With RPBE, we obtain for a freestanding sheet of niobium tungsten molybdenum sulfide (NbWMo2S8) in Pm, monoclinic (thickness 1 layer) a work function of 5.76 eV.